Bi$_{2}$Pb$_{2}$Se$_{5}$ [P$\bar{3}$m1, no. 164]
functional: vdW-DF-cx
density: 7.96 g/cm³
energy above competing phases: 2 meV/atom

Mo$_{7}$Nb$_{8}$SbO$_{32}$ [Fmmm, no. 69]
functional: r²SCAN+U
density: 5.86 g/cm³
energy above competing phases: 44 meV/atom
states at Fermi level: 0.02 per eV per atom

V$_{2}$GdO$_{4}$ [I4$_{1}$/amd, no. 141]
functional: r²SCAN+rVV10
density: 6.78 g/cm³
energy above competing phases: 57 meV/atom
cohesive energy: 6.63 eV/atom
states at Fermi level: 0.10 per eV per atom

Ta$_{2}$YN$_{4}$ [Pnma, no. 62]
functional: r²SCAN
density: 10.26 g/cm³
energy above competing phases: 75 meV/atom
cohesive energy: 7.07 eV/atom
states at Fermi level: 0.28 per eV per atom

InTe [I4/mmm]
functional: r²SCAN+rVV10
density: 6.81 g/cm³
energy above competing phases: 61 meV/atom
cohesive energy: 2.95 eV/atom
states at Fermi level: 0.26 per eV per atom
experimental value: InTe (tetragonal, I4/mcm): density = 6.29 g/cm³

Ca$_{2}$SrO$_{3}$ [P$\bar{3}$m1, no. 164]
functional: r²SCAN
density: 4.02 g/cm³
energy above competing phases: 25 meV/atom
cohesive energy: 5.53 eV/atom

orthorhombic CoLa$_{2}$O$_{4}$
functional: r²SCAN
density: 6.90 g/cm³
energy above competing phases: 28 meV/atom
cohesive energy: 6.37 eV/atom

pyrite-type PtSb$_{2}$ [Pa$\bar{3}$, no. 205]
functional: r²SCAN+rVV10
density: 10.72 g/cm³
energy above competing phases: -199 meV/atom
cohesive energy: 4.43 eV/atom
experimental value: density = 10.964 g/cm³ (300 K)

Mn$_{3}$Li$_{4}$OF$_{11}$ [P1, no. 1]
functional: r²SCAN+U
density: 3.50 g/cm³
energy above competing phases: 44 meV/atom

VCu$_{3}$TeS$_{3}$ [R3m, no. 160]
functional: r²SCAN
density: 4.64 g/cm³
energy above competing phases: -3 meV/atom
cohesive energy: 4.05 eV/atom

pyrochlore Ti$_{2}$Lu$_{2}$O$_{7}$
functional: r²SCAN+U
density: 7.39 g/cm³
energy above competing phases: 11 meV/atom
experimental value: density = 7290 kg/m³

Tc$_{3}$NaSb$_{2}$ [C2/m, no. 12]
functional: r²SCAN
density: 7.32 g/cm³
energy above competing phases: -11 meV/atom
cohesive energy: 4.34 eV/atom
states at Fermi level: 0.54 per eV per atom

ordered Fe$_{3}$Sn$_{0.5}$Si$_{0.5}$ [P4/mmm, no. 123]
functional: r²SCAN
density: 7.91 g/cm³
energy above competing phases: 98 meV/atom
cohesive energy: 4.51 eV/atom
states at Fermi level: 0.63 per eV per atom

CdTb$_{32}$Po$_{31}$ [Pm$\bar{3}$m, no. 221]
functional: r²SCAN+rVV10
density: 9.69 g/cm³
energy above competing phases: 56 meV/atom
states at Fermi level: 0.59 per eV per atom

2H-MoTe$_{2}$ [P6$_{3}$/mmc, no. 194], no spin
functional: r²SCAN+rVV10
density: 7.57 g/cm³
cohesive energy: 3.98 eV/atom
experimental value: MoTe2 (P63/mmc): cohesive energy = 4.05 eV per atom (heats of formation); MoTe2 (hexagonal, P63/mmc): density = 7.7 g/cm³ (298 K)

Sc$_{2}$CaO$_{4}$ [Cmcm, no. 63]
functional: r²SCAN
density: 3.89 g/cm³
energy above competing phases: 16 meV/atom
cohesive energy: 6.74 eV/atom
experimental value: Sc2CaO4 (Pnma): density = 3.89 g/cm³

CrF$_{3}$ [R$\bar{3}$c, no. 167]
functional: r²SCAN+rVV10
density: 4.01 g/cm³
energy above competing phases: -213 meV/atom
cohesive energy: 4.73 eV/atom
experimental value: density = 3.8 g/cm³ (rhombohedral), cohesive energy = 4.35 eV per atom (heats of formation)

SiTe [C2/m]
functional: r²SCAN+rVV10
density: 4.16 g/cm³
energy above competing phases: 118 meV/atom
cohesive energy: 3.62 eV/atom
states at Fermi level: 0.11 per eV per atom

CoMoC$_{2}$O$_{4}$N$_{2}$H$_{8}$ [P2$_{1}$/c, no. 14]
functional: r²SCAN
density: 2.66 g/cm³
energy above competing phases: 73 meV/atom
cohesive energy: 4.39 eV/atom

Al$_{4}$SiC$_{4}$ [P6$_{3}$cm, no. 185]
functional: r²SCAN
density: 3.04 g/cm³
energy above competing phases: 24 meV/atom
cohesive energy: 5.71 eV/atom
experimental value: Al4SiC4 (hexagonal, P63mc): density = 3.03 g/cm³

Ta$_{3}$ZrN$_{6}$ [P2$_{1}$/m, no. 11]
functional: r²SCAN
density: 10.88 g/cm³
energy above competing phases: 26 meV/atom
cohesive energy: 7.18 eV/atom
states at Fermi level: 0.17 per eV per atom

TaCuO$_{3}$ [C2/m, no. 12]
functional: PBEsol
density: 7.04 g/cm³
energy above competing phases: 44 meV/atom

PbCu16Cd7Si8S32 [Cm]
functional: HSE06
density: 4.30 g/cm³
energy above competing phases: 5 meV/atom

SnTa$_{6}$Sb [Pm$\bar{3}$, no. 200]
functional: r²SCAN
density: 14.95 g/cm³
energy above competing phases: -5 meV/atom
cohesive energy: 6.82 eV/atom
states at Fermi level: 0.74 per eV per atom

Pd4ZnIn3 [P4/mmm]
functional: r²SCAN
density: 10.47 g/cm³
energy above competing phases: 22 meV/atom
cohesive energy: 3.69 eV/atom
states at Fermi level: 0.33 per eV per atom

C1b SnAuMn
functional: r²SCAN
density: 9.64 g/cm³
energy above competing phases: -28 meV/atom
cohesive energy: 3.56 eV/atom
states at Fermi level: 0.28 per eV per atom

GaPt$_{6}$Fe$_{5}$ [Immm, no. 71]
functional: r²SCAN
density: 14.97 g/cm³
energy above competing phases: 8 meV/atom
cohesive energy: 5.42 eV/atom
states at Fermi level: 0.46 per eV per atom

CuNb$_{2}$Si$_{2}$ [C2/m, no. 12]
functional: r²SCAN
density: 7.00 g/cm³
energy above competing phases: 55 meV/atom
cohesive energy: 5.74 eV/atom
states at Fermi level: 0.43 per eV per atom

Fe5Co4 [I4/mmm]
functional: r²SCAN
density: 8.34 g/cm³
energy above competing phases: 53 meV/atom
cohesive energy: 4.84 eV/atom
states at Fermi level: 0.43 per eV per atom

ordered Ba$_{0.75}$Sr$_{0.25}$O [Pm$\bar{3}$m, no. 221]
functional: r²SCAN
density: 5.74 g/cm³
energy above competing phases: 36 meV/atom
cohesive energy: 5.17 eV/atom

Sm-type Gd
functional: r²SCAN
density: 7.61 g/cm³
energy above competing phases: 21 meV/atom
cohesive energy: 4.00 eV/atom
states at Fermi level: 0.75 per eV per atom
experimental value: Gd (P63/mmc): cohesive energy = 397.5 kJ/mol (atomisation enthalpy); Gd (hcp, P63/mmc): density = 7.895 g/cm³ (298 K)

Al$_{2}$GeS [I$\bar{4}$2d, no. 122]
functional: r²SCAN
density: 3.02 g/cm³
energy above competing phases: 41 meV/atom
cohesive energy: 4.01 eV/atom